First-principles data

SnF4(001), ligand transfer F* + TiCl4 → Cl* + TiFCl3, which hands Cl to a top Sn atom (originally bonded to 6 F; already with 2 Cl in place of as many F), A = 1.65 nm² per surface cell / r²SCAN+rVV10 / interatomic Cl-Sn distance in the activated complex (bond made by the reaction) 2.46 angstrom / interatomic Ti-F distance in the activated complex (bond made by the reaction) 2.14 angstrom / titanium-chlorine distance in the transition-state geometry, for the bond that breaks 2.93 angstrom / F–Sn distance at the saddle point, shorter of two bonds broken by the reaction 2.03 angstrom / F-Sn interatomic distance at the saddle point, longer of two bonds the reaction breaks 3.37 angstrom / lower bound on the magnitude of the transition-state imaginary frequency 59 cm⁻¹